β-Ga₂O₃ (C2/m, monoclinic), Hf_Ga-Li_Ga pair, charge 0, spin 1/2, on the Ga site with 6 O at a mean 2.00 Å and the Ga site with 6 O at a mean 2.00 Å, about C1 symmetry, nucleus: O with 3 Ga at 1.84 to 1.96 Å, 2.99 Å from the atom with the most spin
functional: r2SCAN on HSE06 geometries
¹⁷O quadrupolar coupling constant CQ: 4.28 MHz
Voronoi spin population of the atom: 0.041 electrons

monoclinic ZrO2 (P21/c), La on Zr's site next to a vacancy of O, charge 0, spin 1/2, on the O site with 3 Zr at a mean 2.09 Å, about C1 symmetry, nucleus: O with 4 Zr at 2.16 to 2.31 Å, 5.65 Å from the atom with the most spin
functional: r2SCAN on HSE06 geometries
¹⁷O quadrupolar coupling constant CQ: -0.92 MHz
Voronoi spin population of the atom: 0.015 electrons

monoclinic HfO₂ (P2₁/c, monoclinic), Sn_Hf-Y_Hf pair, charge +1, spin 1, about C1 symmetry, nucleus: O with 2 Hf at 2.11 to 2.20 Å and 1 Y at 2.25 Å, with the most spin
functional: r2SCAN on HSE06 geometries
¹⁷O quadrupolar coupling constant CQ: -11.1 MHz
Voronoi spin population of the atom: 0.631 electrons

zircon-type HfSiO₄, Sc_Hf defect, charge 0, spin 1/2, about C1 symmetry, nucleus: O with 1 Si at 1.67 Å, 1 Hf at 2.16 Å and 1 Sc at 2.71 Å, with the most spin
functional: r2SCAN on HSE06 geometries
remark: a lower, rearranged state exists
¹⁷O quadrupolar coupling constant CQ: -8.67 MHz
Voronoi spin population of the atom: 0.537 electrons

sapphire (Al₂O₃), Zn_Al-Cuᵢ pair, charge +1, spin 1/2, about C1 symmetry, nucleus: O with 4 Al at 1.91 to 2.10 Å and 1 Cu at 1.97 Å, 1.97 Å from the atom with the most spin
functional: r2SCAN on HSE06 geometries
¹⁷O quadrupolar coupling constant CQ: 2.03 MHz
Voronoi spin population of the atom: 0.078 electrons

hafnium zirconium oxide HfZrO₄ (Pc, monoclinic), Ga_Hf-Sc_Hf pair, polar orthorhombic phase, Hf and Zr in alternate (001) planes, charge -1, spin 1/2, about C1 symmetry, nucleus: O with 1 Hf at 2.03 Å, 1 Ga at 2.06 Å and 1 Zr at 2.15 Å, 2.52 Å from the atom with the most spin
functional: r2SCAN on HSE06 geometries
remark: this charge is never the stable one
¹⁷O quadrupolar coupling constant CQ: -2.04 MHz
Voronoi spin population of the atom: 0.122 electrons

tetragonal SrTiO3 (I4/mcm), Ru on Ti's site, charge -1, spin 1/2, about C4h symmetry, nucleus: O with 1 Ti at 1.89 Å, 1 Ru at 2.00 Å and 3 Sr at 2.68 to 2.85 Å, 2.0 Å from the atom with the most spin, mean of 4 alike
functional: r2SCAN on HSE06 geometries
remark: some of the distortion may be the host's own
¹⁷O quadrupolar coupling constant CQ: -3.07 MHz
Voronoi spin population of the atom: 0.057 electrons

rutile SnO2 (P42/mnm), C on O's site, charge +3, spin 1/2, about C1 symmetry, nucleus: O with 3 Sn at 2.04 to 2.06 Å, 2.67 Å from the atom with the most spin
functional: r2SCAN on HSE06 geometries
remark: this charge is never the stable one; a lower, rearranged state exists
¹⁷O quadrupolar coupling constant CQ: 6.46 MHz
Voronoi spin population of the atom: 0.053 electrons

rutile TiO₂, Cr_Ti defect, charge -1, spin 3/2, about D2h symmetry, nucleus: O with 2 Ti at 1.89 to 1.94 Å and 1 Cr at 1.98 Å, 1.98 Å from the atom with the most spin, mean of 4 alike
functional: r2SCAN on HSE06 geometries
¹⁷O quadrupolar coupling constant CQ: 1.90 MHz
Voronoi spin population of the atom: 0.019 electrons

alpha-quartz GeO2 (P3121), Y on Ge's site next to Y on Ge's site, charge -1, spin 1/2, about C1 symmetry, nucleus: O with 1 Ge at 1.81 Å, with the most spin
functional: r2SCAN on HSE06 geometries
remark: this charge is never the stable one
¹⁷O quadrupolar coupling constant CQ: -13.6 MHz
Voronoi spin population of the atom: 0.867 electrons